Simulation summary

[PBEsol] CsAuSe₂ [P4/mbm]: mean electron effective mass = 0.52 m_e
[WC] CoPtNi [P6̄m2]: density of states within about 0.4 eV of the Fermi level = 1.274 states/eV per atom, spin polarisation near the Fermi level = -70.38 %, largest spin moment on one atom = 1.884 μB, magnetocrystalline anisotropy (positive for an easy axis) = -1.595 meV/atom, magnetocrystalline anisotropy per volume (positive for an easy axis) = -20.95 MJ/m³, orbital moment of the most magnetic element = 0.053 μB
[MACE-MPA-0 (machine-learned potential)] LiPdCu₆ [P4/mmm], SL with (m, n) = (1, 1): bulk modulus = 114 GPa
[PBEsol] Ga4AsPSb2 [R-3m], 2 + 2 superlattice: density = 6.432 g/cm³, mean distance to the nearest neighbour = 2.658 Å, lattice constant a = 3.733 Å, lattice constant c = 80.64 Å, mean distance from P to its 6 nearest neighbours = 2.545 Å, mean distance from As to its 6 nearest neighbours = 2.618 Å
[PBEsol+DMFT] NiTi [P2₁/m]: largest lasting moment of a d shell in the paramagnet = 0.114 μB, largest instantaneous moment of a d shell = 1.630 μB, mass enhancement of the quasiparticles = 1.208
[r²SCAN] CrWMn₂O₈ [Amm2], SL with (m, n) = (1, 1): computed band gap = 0.59 eV
[rSCAN] CrFeSiGe [P4/nmm], SL with (m, n) = (1, 1) (remark: doubtful: it includes the strain energy of another functional's geometry): formation energy = 0.18 eV/atom
[r²SCAN] magnesium zirconate (MgZrO₃) [R3c]: volume = 11.5 Å³/atom